Computed values

AuPt2Sc in I4/mmm was studied in r2SCAN, where its mean Bader charge (Sc) equals 1.72 e, its mean Bader charge (Pt) equals -0.65 e and its mean Bader charge (Au) equals -0.41 e.